Simulation summary

ordered Mg0.5Hg0.5Te0.25Se0.75 in Cm
functional: SevenNet-0 (machine-learned potential)
compression modulus: 40 GPa

CsRbP2F8 in C2
functional: r²SCAN
compression modulus: 15 GPa

ordered Cd0.8Zn0.2S0.2Se0.8 in R3m
functional: Stillinger-Weber (force field)
compression modulus: 58 GPa

Al6As5Sb in P-4m2
functional: PET-OMat-S (machine-learned potential)
compression modulus: 64 GPa